Q: What does PBEsol give for ordered Cd0.2Hg0.8S in R3m, #160 (under biaxial strain of -0.8% in the (0001) plane)?
A: The volume is 25.0 Å³ per atom.

Q: What does PBE give for CrSmSb3 in Pbcm, #57?
A: The volume is 24.7 Å³ per atom.

Q: What does PBE give for Co3RuGe2Si2 in Cm, #8?
A: The volume is 13.3 Å³ per atom.

Q: What does EAM (force field) give for PbAgPt in Imma, #74 (remark: doubtful: it relaxed to a cell whose proportions differ from the given one's by over 8%)?
A: The volume is 20.3 Å³ per atom.